Computed values

CaLaCuTe3 in Cmcm, neutral Ca vacancy, 36-atom cell, from the pure elements
functional: hybrid DFT (HSE06)
remark: doubtful: it includes the strain energy of another functional's geometry
formation energy: 5.14 eV

Cu2SiS2Se(010) in Imm2, #44, 22.0 Å thick film
functional: vdW-DF-cx
ionization potential: 4.59 eV

Pd3Te2Se2 in Cm, #8
functional: DFT (r2SCAN)
formation energy: -0.33 eV/atom

YTaN2 in Pnma, (010) surface, 6.4 Å film
functional: PET-MAD-S 1.6 (machine-learned potential)
surface energy: 2.10 J/m2

Zn3Mg3S2Te4 in Cm, #8, neutral tellurium antisite on the zinc site (site 2 of 3), 36-atom supercell, referenced to the pure elements
functional: DFT (r2SCAN)
formation energy: 2.99 eV

Ru6Hf2B in Fm-3m, #225
functional: r2SCAN+D3(BJ)-ATM
density of states within about 0.4 eV of the Fermi level: 1.044 states/eV per atom

CrTl2NaCl6(10-10) in P-3m1, #164, 6.0 Å thick film
functional: r2SCAN+SOC
remark: doubtful: it includes the strain energy of another functional's geometry
surface energy: 0.10 J/m2

AuSbTe in C2/c, (110) surface, 8.4 Å film
functional: hybrid DFT (HSE06)
electron affinity: 4.15 eV